AgAl(CO3)(OH)2 [Imma] / r2SCAN meta-GGA / magnetization M: 0.00 μB/atom
Zr2Ge [I4/mcm] / r2SCAN meta-GGA / formation enthalpy: -0.81 eV per atom